crystal & case & theory & remark & wavenumber of the stiffest harmonic H mode [cm⁻¹] & QB(H) [e] \\
\hline
H_i defect in amorphous In-Zn oxide, cation ratio In:Zn = 1:1 & two H–Zn bonds (1.70 Å, 1.83 Å), first O neighbour of H at 2.60 Å, defect in the -1 charge state & r2SCAN meta-GGA & a learned potential made the glass; this method's wavenumbers just missed their lab check & 1305 & -0.45 \\
interstitial H in amorphous Ga-Zn oxide (Ga:Zn = 1:5) & charge -1, with H bonded to Zn at 1.61 Å, Zn at 1.62 Å, and 2.58 Å from the nearest O & r2SCAN meta-GGA & a learned potential made the glass; this method's wavenumbers just missed their lab check & 1968 & -0.44 \\
an O vacancy holding one H in amorphous In-Ga-Zn oxide (In:Ga:Zn = 1:4:1) & charge -1, with H bonded to Ga at 1.59 Å, Ga at 1.93 Å, and 2.46 Å from the nearest O & r2SCAN meta-GGA & a learned potential made the glass; this method's wavenumbers just missed their lab check & 1856 & -0.46 \\
hydrogen–vacancy complex (one H in V_O) in low-density amorphous InGaZnO4 with ρ = 5.53 g/cm³ & q = -1, H–Ga = 1.56 Å, nearest O at 2.53 Å from H & r2SCAN meta-GGA & a learned potential made the glass; this method's wavenumbers just missed their lab check & 1864 & -0.40 \\
H_i defect in amorphous In-Zn oxide, cation ratio In:Zn = 1:5 & two H–Zn bonds (1.61 Å, 1.70 Å), first O neighbour of H at 2.33 Å, defect in the -1 charge state & r2SCAN meta-GGA & a learned potential made the glass; this method's wavenumbers just missed their lab check & 1624 & -0.41 \\
an O vacancy holding one H in amorphous In-Ga-Zn oxide (In:Ga:Zn = 2:3:1) & charge +1, with H bonded to Ga at 1.65 Å, In at 2.07 Å, and 2.63 Å from the nearest O & r2SCAN meta-GGA & a learned potential made the glass; this method's wavenumbers just missed their lab check & 1642 & -0.48 \\
H_i defect in amorphous In-Ga oxide, cation ratio In:Ga = 3:1 & two H–In bonds (1.74 Å, 2.09 Å), first O neighbour of H at 2.40 Å, defect in the -1 charge state & r2SCAN meta-GGA & a learned potential made the glass; this method's wavenumbers just missed their lab check & 1848 & -0.42 \\
H_i defect in amorphous Ga-Zn oxide, cation ratio Ga:Zn = 5:1 & q = -1, H–Zn = 1.62 Å, H–Ga = 1.76 Å, nearest O at 2.25 Å from H & r2SCAN meta-GGA & a learned potential made the glass; this method's wavenumbers just missed their lab check & 1810 & -0.48 \\
V_O+H complex in a-InGaO with In:Ga = 1:1 & q = -1, H–In = 1.79 Å, nearest O at 2.71 Å from H & r2SCAN meta-GGA & a learned potential made the glass; this method's wavenumbers just missed their lab check & 1517 & -0.44 \\
an O vacancy holding one H in amorphous In-Ga oxide (In:Ga = 1:5) & charge -1, with H bonded to Ga at 1.58 Å, and 2.45 Å from the nearest O & r2SCAN meta-GGA & a learned potential made the glass; this method's wavenumbers just missed their lab check & 1811 & -0.42 \\
O vacancy occupied by a single H atom in amorphous In-Ga-Zn-O (In:Ga:Zn = 10:1:1) & q = +1, H–Ga = 1.63 Å, H–Zn = 1.88 Å, nearest O at 2.70 Å from H & r2SCAN meta-GGA & a learned potential made the glass; this method's wavenumbers just missed their lab check & 1672 & -0.45 \\
V_O+H complex in a-GaZnO with Ga:Zn = 1:1 & two H–Zn bonds (1.57 Å, 1.73 Å), first O neighbour of H at 2.55 Å, defect in the -1 charge state & r2SCAN meta-GGA & a learned potential made the glass; this method's wavenumbers just missed their lab check & 1801 & -0.39 \\
O vacancy occupied by a single H atom in amorphous In-Ga-Zn-O (In:Ga:Zn = 2:1:1) & q = -1, H–In = 1.77 Å, nearest O at 2.47 Å from H & r2SCAN meta-GGA & a learned potential made the glass; this method's wavenumbers just missed their lab check & 1544 & -0.41 \\
O vacancy occupied by a single H atom in amorphous In-Ga-Zn-O (In:Ga:Zn = 1:3:6) & q = +1, H–Ga = 1.60 Å, H–Zn = 2.22 Å, nearest O at 2.63 Å from H & r2SCAN meta-GGA & a learned potential made the glass; this method's wavenumbers just missed their lab check & 1750 & -0.44 \\
interstitial H in amorphous In-Ga oxide (In:Ga = 2:1) & charge -1, with H bonded to In at 1.74 Å, and 2.53 Å from the nearest O & r2SCAN meta-GGA & a learned potential made the glass; this method's wavenumbers just missed their lab check & 1732 & -0.38 \\
interstitial H in amorphous In-Ga oxide (In:Ga = 1:2) & charge -1, with H bonded to In at 1.77 Å, Ga at 1.94 Å, and 2.34 Å from the nearest O & r2SCAN meta-GGA & a learned potential made the glass; this method's wavenumbers just missed their lab check & 1717 & -0.41 \\
an O vacancy holding one H in amorphous In-W oxide (In:W = 14:1) & charge -1, with H bonded to In at 1.84 Å, In at 2.20 Å, In at 2.30 Å, and 2.48 Å from the nearest O & r2SCAN meta-GGA & a learned potential made the glass; this method's wavenumbers just missed their lab check & 1402 & -0.47 \\
an O vacancy holding one H in amorphous In-Zn oxide (In:Zn = 2:1) & charge -1, with H bonded to In at 1.91 Å, In at 1.93 Å, and 2.67 Å from the nearest O & r2SCAN meta-GGA & a learned potential made the glass; this method's wavenumbers just missed their lab check & 1274 & -0.45 \\
V_O+H complex in a-InZnO with In:Zn = 1:2 & net charge +1, H bridging three Zn atoms at 1.66, 1.82 and 2.21 Å, minimum H–O separation 2.81 Å & r2SCAN meta-GGA & a learned potential made the glass; this method's wavenumbers just missed their lab check & 1410 & -0.45 \\
O vacancy occupied by a single H atom in amorphous In-Ga-Zn-O (In:Ga:Zn = 5:1:3) & two H–Zn bonds (1.64 Å, 1.73 Å), first O neighbour of H at 2.61 Å, defect in the -1 charge state & r2SCAN meta-GGA & a learned potential made the glass; this method's wavenumbers just missed their lab check & 1605 & -0.46 \\
interstitial H in amorphous Ga-Zn oxide (Ga:Zn = 1:2) & charge -1, with H bonded to Zn at 1.69 Å, Ga at 1.79 Å, and 2.46 Å from the nearest O & r2SCAN meta-GGA & a learned potential made the glass; this method's wavenumbers just missed their lab check & 1489 & -0.47 \\
H_i defect in amorphous In-Zn oxide, cation ratio In:Zn = 5:1 & q = -1, H–In = 1.82 Å, nearest O at 2.59 Å from H & r2SCAN meta-GGA & a learned potential made the glass; this method's wavenumbers just missed their lab check & 1488 & -0.46 \\
V_O containing one H in a-Ga2O3 & two H–Ga bonds (1.67 Å, 1.72 Å), first O neighbour of H at 2.45 Å, defect in the +1 charge state & r2SCAN meta-GGA & a learned potential made the glass; this method's wavenumbers just missed their lab check & 1764 & -0.48 \\
V_O+H complex in a-GaZnO with Ga:Zn = 2:1 & q = -1, H–Ga = 1.62 Å, nearest O at 2.58 Å from H & r2SCAN meta-GGA & a learned potential made the glass; this method's wavenumbers just missed their lab check & 1640 & -0.48 \\